hexagonal silicon in P63/mmc (hexagonal-diamond structure, in tension along [10-10], other stresses relaxed) was studied in r²SCAN, where its interatomic distance for the most elongated Si–Si neighbor pair under 0% tensile strain equals 2.351 Å, its interatomic distance for the most elongated Si–Si neighbor pair under 1% tensile strain equals 2.363 Å, its interatomic distance for the most elongated Si–Si neighbor pair under 2.5% tensile strain equals 2.382 Å, its interatomic distance for the most elongated Si–Si neighbor pair under 5% tensile strain equals 2.417 Å, its interatomic distance for the most elongated Si–Si neighbor pair under 7.5% tensile strain equals 2.456 Å and its interatomic distance for the most elongated Si–Si neighbor pair under 10% tensile strain equals 2.498 Å.